Computed values

[HSE06 hybrid DFT] Hf2MnRh (1 1 0) surface in P4/mmm, #123, 4.5 Å film (remark: doubtful): WF = 3.94 eV
[DFT-LDA] Ti2CoGa (1 1 0) surface in P4/mmm, #123, 9.8 Å film: WF = 4.36 eV
[HSE06 hybrid DFT] Mg2ZrRh in I4/mmm, (100) surface, 10.7 Å film: WF = 3.70 eV
[HSE06 hybrid DFT] Mg4AuZn3 (10-10) surface in R-3m, #166, 6.6 Å film: WF = 3.94 eV
[DFT (PBEsol)] Ba9In4 in I4/m, (101) surface, 16.2 Å film: WF = 2.30 eV
[r²SCAN+SOC] Hf2ZrNbN4 (11-20) surface in P-6m2, #187, 4.6 Å film: WF = 3.87 eV
[HSEsol] NbMoS2Se2 in Cm, #8, two-dimensional crystal, 1 layer (remark: doubtful): WF = 5.80 eV
[r2SCAN meta-GGA] Mg3Y3Pt2Al in P-62m, (10-10) surface, 12.9 Å film: WF = 3.21 eV
[SOGGA] TaNb2Co9 (0001) surface in R-3m, #166, 18.5 Å film: WF = 4.81 eV
[HSE06 hybrid DFT] MgMnSi (1 0 0) surface in P4/nmm, #129, 7.6 Å film (remark: doubtful): WF = 4.03 eV
[HSEsol] Ti2MoC3 (0 0 1) surface in Pnma, #62, 9.1 Å film: WF = 4.30 eV
[r²SCAN+SOC] Nb2RhS6, neutral V(S) (site 1 of 3) in a sheet, 45-atom cell: WF = 5.87 eV
[rev-vdW-DF2] Nb2Sn3 (0 0 1) surface in Cmce, #64, 14.2 Å film: WF = 4.51 eV
[r²SCAN+D3(BJ)] Pd4Cu5 (1 0 0) surface in I4/mmm, #139, 8.0 Å film: WF = 4.60 eV
[HSE06 hybrid DFT] HfZr2C3 (10-10) surface in P-3m1, #164, 11.4 Å film: WF = 3.57 eV
[DFT (PBEsol)] Ti5O2, (001) film, about 8 Å thick, with Zr for the outermost Ti: WF = 3.08 eV
[DFT (PBEsol)] UPt2Sn (11-20) surface in P6_3/mmc, #194, 4.1 Å film: WF = 3.95 eV
[SCAN+rVV10] Ti4InSbN2 (11-20) surface in P-6m2, #187, 7.9 Å film: WF = 3.81 eV
[WC] Mn4CuS8 (0 0 1) surface in F-43m, #216, 4.6 Å film (remark: not the ground state): WF = 5.35 eV
[DFT (PBEsol)] VNi5, (110)-oriented slab, about 9 Å thick ({311} on the underlying cubic axes), with Cu for the outermost Ni: WF = 4.68 eV
[HSEsol] Pd5Te in C2/m, (010) surface, 4.0 Å film: WF = 4.77 eV
[r2SCAN meta-GGA] Fe3Pt2, (001)-oriented slab, about 9 Å thick ({100} on the underlying cubic axes), with Co for the outermost Fe: WF = 4.37 eV
[DFT (PBEsol)] TaNb2W8 (0 0 1) surface in C2/m, #12, 6.9 Å film: WF = 3.95 eV
[DFT (PBEsol)] AgCuAu2Sn2 in Cmme, (110) surface, 5.3 Å film: WF = 4.53 eV